transition-state theory on RPBE with PBEsol's prefactor gives a single Mn adatom on Rh(110) (remark: the same calculation in r2SCAN+rVV10 missed its lab check on barriers) a k_hop,2 per path, second-easiest direction (T = 25 °C) of 2.1e-07 s⁻¹, a k_hop,2 per path, second-easiest direction (T = 100 °C) of 0.0015 s⁻¹, a k_hop,2 per path, second-easiest direction (T = 250 °C) of 37 s⁻¹ and a k_hop,2 per path, second-easiest direction (T = 400 °C) of 10000 s⁻¹.